DFT results

alpha-Al2O3 (space group R-3c), Ca on Al's site next to La on Al's site, charge 0, spin 1/2, about C1 symmetry, nucleus: Al with 6 O at 1.86 to 1.99 Å, 1.86 Å from the atom with the most spin
functional: HSE06
remark: the isotropic part lacks core polarization
a$_{iso}$(²⁷Al): -11.7 MHz
²⁷Al anisotropic hyperfine constant b (A∥ = a + 2b): 0.71 MHz